Computed values

formula	symmetry	theory	remark	enthalpy of formation [eV per atom]
AgCd2GaO4	Aem2	PBEsol	-	-1.1
YZrGe	P4/nmm	HSE06	doubtful: it includes the strain energy of another functional's geometry	-0.8